Task: estimate the r2SCAN+U result for orthorhombic Fe2LiNaO4 (#74) (remark: the magnetic order is undecided).
Answer: net magnetic moment 1.25 μB per atom

Task: estimate the DFT (r2SCAN) result for cubic MnLa3O (#221).
Answer: net magnetic moment 0.79 μB per atom

Task: estimate the r2SCAN+rVV10 result for tetragonal ordered AgI0.5Br0.5 (#123).
Answer: net magnetic moment 0.00 μB per atom

Task: estimate the DFT-PBE result for EuMg2In5 (P4/mmm).
Answer: net magnetic moment 0.00 μB per atom